MgZn2-type TmRe2; r²SCAN; modulus of rigidity 63.7 GPa; E 174 GPa; Poisson's ratio (μ) 0.37; calculated density 16.6 g cm⁻³; bulk modulus of elasticity 224 GPa; universal anisotropy index A^U 0.33
YRhGe2 (space group Immm); r²SCAN; ΔH_f -0.90 eV atom⁻¹
C3H8CaNO7P (space group P21); r2SCAN+rVV10; elastic constant C44 18.0 GPa; elastic constant C55 33.3 GPa; elastic constant C66 15.6 GPa; elastic constant C15 -3.3 GPa; elastic constant C25 -1.1 GPa; elastic constant C35 1.0 GPa
CoMnFeS4 (space group P4122); r²SCAN; 3d orbital population per Co atom (occupied states) 7.5; occupied Co 3d band centre relative to E_F -2.75 eV; 3d orbital population per Mn atom (occupied states) 5.3; occupied Mn 3d band centre relative to E_F -3.50 eV; 3d orbital population per Fe atom (occupied states) 6.2; occupied Fe 3d band centre relative to E_F -4.19 eV